Simulation summary

- non-crystalline HfO$_{2}$ layer over a non-crystalline SiO$_{2}$ underlayer, Hf atom (bonded to 8 O at 2.04 to 2.34 Å; 3.2 Å from the defect's centre; 2.0 Å into the amorphous HfO2 from the interface) at interstitial O (charge 0; 3.4 Å into the amorphous HfO2 from the interface) in a stack: PBEsol ΔSCF on HSE06 geometries (remark: atoms' shifts narrowly missed their lab check; one small model of the interface; the frozen core made Hf's shifts 21% too large in test molecules) ΔBE(Hf 4f) vs. the interior mean of defect-free amorphous HfO$_{2}$ 0.19 eV, initial-state contribution to the Hf 4f core-level shift relative to the mean line position inside defect-free amorphous HfO$_{2}$ 0.20 eV, core-hole screening part of the hafnium 4f XPS peak shift from the mean position inside the defect-free amorphous HfO$_{2}$ layer -0.01 eV